Calculated properties

compound  symmetry  theory  remark  formation energy from the elements [eV/atom]
C15 CaIr₂  Fd-3m  SCAN  doubtful: it includes the strain energy of another functional's geometry  -0.52
indium lithium oxide In₃Li₅O₄  Pm  PBEsol  -  -1.26